First-principles data

compound; space group; case; method; remark; result
Ni3ZrGe4; Pm, monoclinic; -; MACE-MPA-0 (machine-learned potential); -; formation energy from the elements -0.28 eV per atom
NbSe2; P63/mmc; -2% biaxial strain in the (0001) plane; GFN1-xTB (tight binding); -; "density of electronic states g(E) within roughly 0.4 eV on either side of the Fermi level 0.977 states/eV per atom; strain energy E_s 4.498 meV atom⁻¹; avg. in-plane stress (+ = tension) -2.211 GPa"
RuGdNaH6; F-43m, cubic; -; PBEsol; -; maximum atom-resolved spin moment 6.810 μ_B
In2PdMg5; I4/mmm, tetragonal; +1% biaxial strain in the (001) plane, other dimensions held; PBEsol; -; "strain energy E_s 1.563 meV atom⁻¹; avg. in-plane stress (+ = tension) 1.278 GPa"
Zn3HgMgSe5; Imm2, orthorhombic; -; PET-MAD-S 1.6 (machine-learned potential); -; "shear modulus (VRH average) 23.23 GPa; Young's modulus (Voigt–Reuss–Hill average) 61.08 GPa; Poisson's ratio ν_H in the Hill approximation 0.315; aggregate compressional wave velocity V_P 3.960 km s⁻¹; transverse sound velocity v_t of the polycrystalline aggregate 2.059 km s⁻¹; elastic Debye temperature θ_D 235.5 K"
delafossite AlAgO2; R-3m, rhombohedral; +0.75% uniaxial strain along [11-20]; LDA; -; calculated minimum direct band gap 2.757 eV
Al6Ru2Mo; Fmmm, orthorhombic; -; r2SCAN; -; density of electronic states g(E) within roughly 0.2 eV on either side of the Fermi level 0.653 states/eV per atom
BiTa5; Cmmm, orthorhombic; -; PBEsol; -; formation energy from the elements 0.15 eV per atom
ScGa2BN4; R3m; on the lattice of ScAl2BN4; rev-vdW-DF2; doubtful; electron band mass 0.29 m_0
NaCl; R3m; +3% biaxial strain in the (11-20) plane; TASK; -; electron band mass 0.53 m_0
CuAgSr2S2F2; P-4m2, tetragonal; -; r2SCAN; -; formation energy from the elements -2.27 eV per atom
Ni6NbSi; P4/mmm, tetragonal; -; PET-OMat-S (machine-learned potential); -; "shear modulus (VRH average) 85.70 GPa; Young's modulus (Voigt–Reuss–Hill average) 226.9 GPa; C11 302.2 GPa; C12 162.6 GPa; C13 178.6 GPa; C33 286.4 GPa"